DFT results

Crystal & Symmetry & System & Theory & Surface energy [J/m²] \\
\hline
NbWO$_4$ & I-4m2, tetragonal & (1 0 0) facet, 4.0 Å film & PBE & 0.9 \\
hcp Ru & P6$_3$/mmc, hexagonal & (0001) facet, 6.4 Å film & PBEsol & 2.9 \\